Calculated properties

4H-tin(IV) sulfide in P6₃mc by HSE06+D3 => volume per atom 22 A^3/atom
GaTiV2N2 in P63/mmc by r²SCAN => volume per atom 11 A^3/atom
lutetium scandium oxide in R3̄ by r²SCAN => volume per atom 13 A^3/atom
K₂MgSn in P2₁/m by r²SCAN => volume per atom 37 A^3/atom
Li₈MgNi in P4mm by r²SCAN => volume per atom 19 A^3/atom
CuIn₂Al₂F₁₅ in P2₁/c by r2SCAN+rVV10 => volume per atom 12 A^3/atom
Cd₂Hf₃S₈ in P4₃32 by r2SCAN+rVV10 => volume per atom 24 A^3/atom
Sc₆Ti₂₀WC₂₆ in R3̄m by r²SCAN => volume per atom 11 A^3/atom